Formula	Case	Method	Remark	Result
the reaction SiClCH3* → CH3* + SiCl* on Si/Ti-terminated C54-TiSi2(131) (axes a < b < c)	-	rev-vdW-DF2	not checked against measurements	reaction energy (each species adsorbed separately) 0.14 eV
clean (110) face of SnO2 in the tetragonal rutile structure	etch step *OH + *OH → *O + H2O(g) (H2O forming from OH and a neighbouring OH; once the site has reacted with 2 HCl), 1.29 nm² surface cell	RPBE//r²SCAN+rVV10	not checked against measurements; other bonds change too; sensitive to the slab's thickness; the initial surface may have a lower form	reaction energy (to the separated products, at the best site found) 1.61 eV
Hf(NH3)F2* → Hf(NH2)(HF)F* on Hf/N-terminated HfN(100)	-	r²SCAN+rVV10//rev-vdW-DF2	this method puts whole depositions too far uphill	reaction energy (each species adsorbed separately) 1.47 eV
step in which adsorbed C2H4 and adsorbed O react to give adsorbed CH2CH and adsorbed OH on Ir(100)	-	optB88-vdW//rev-vdW-DF2	not checked against measurements	reaction energy (each species adsorbed separately) -0.28 eV
bare rutile GeO2(110)	etch step *OH + *OH → *O + H2O(g) (H2O forming from OH and a neighbouring OH; once the site has reacted with 2 HCl), 1.07 nm² cell	HSE06-D3(BJ)//r²SCAN+rVV10	not checked against measurements; other bonds change too; sensitive to the slab's thickness; the initial surface may have a lower form	reaction energy (to the separated products, at the best site found) 2.19 eV
CH3CH(CH2)CH3 ligand loss, Al(CH3CH(CH2)CH3)2(C5H4Et)(ads) → Al(CH3CH(CH2)CH3)(C5H4Et)(ads) + CH3CH(CH2)CH3(ads), on the Al-terminated NiAl(100) surface	-	rev-vdW-DF2	this method puts whole depositions too far uphill; a bond is so stretched that an adsorbate may be little more than its pieces; an adsorbate's ring lies on the surface, and has nearly left its metal	reaction energy (each species adsorbed separately) -0.60 eV
dimer-reconstructed Ge(100)-(2×1) surface with each dimer atom capped by one I	etch step (*Ge)2(*GeI)GeI + I(g) → (*Ge)2GeI2 + *GeI• (I• breaking the Ge-Ge dimer bond), 1.28 nm² surface cell	HSE06-D3(BJ)//r²SCAN+rVV10 with a ωB97M-V cluster correction	not checked against measurements; a ligand bridges two atoms, which the equation doesn't show; other bonds change too; the product isn't quite the equation's; without the halogen atom's spin-orbit coupling	reaction energy (from the separated reactants to the product) 0.12 eV
sphalerite-structure ZnS(110), one H2S for every top Zn, with one third split into SH plus H	etch step *Zn + *SH + HI(g) → *Zn-I + H2S(g) (HI turning SH into H2S), 1.22 nm² surface cell	RPBE//r²SCAN+rVV10	not checked against measurements	reaction energy (from the separated reactants to the separated products) -0.56 eV; reaction energy (from the separated reactants to the separated products, at the best site found) -0.54 eV; reaction energy (from the separated reactants to the adsorbed products, before desorption) 0.40 eV
non-crystalline Si4O5N2	reaction Si-O + HCl → Si-Cl + H-O of one molecule with one Si-O bond, minimum over the sampled bonds of this type	rev-vdW-DF2 on r²SCAN+rVV10 geometries	the same calculation in r2SCAN+rVV10 missed its lab check on reaction energies; a learned potential made the glass	reaction energy (from the free gas and the empty glass, negative if favourable) -0.48 eV
hydroxylated (0001) surface of wurtzite-type ZnO, bearing 5.6 bridging OH groups per square nanometre	reaction OH* + HCOOH → O2CH* + H2O (surface group's replacement), 1.08 nm² surface cell	ωB97M-V//r²SCAN+rVV10	not checked against measurements; the polar slab has an unscreened field	reaction energy (from the separated reactants to the separated products, at the best site found) -1.05 eV
CH3CH2OH* → CH2CH2OH* + H* on Rh(111) with 1.3 hfac ligands per nm² preadsorbed	1.57 nm² cell, hfac: hexafluoroacetylacetonate	r²SCAN+rVV10//rev-vdW-DF2	not checked against measurements; the slab's lower magnetic state isn't used	reaction energy (each species adsorbed separately) 0.01 eV
adsorbate-free Pt(111)	reaction NMe2* → NMe* + CH3* (ligand's decomposition on a metal; following HNMe2 → NMe2* + H), 1.07 nm² surface cell	RPBE//r²SCAN+rVV10	not checked against measurements; its electronic state is in doubt; the initial surface has a lower form	reaction energy -0.09 eV; reaction energy (to the product, at the best site found) -0.56 eV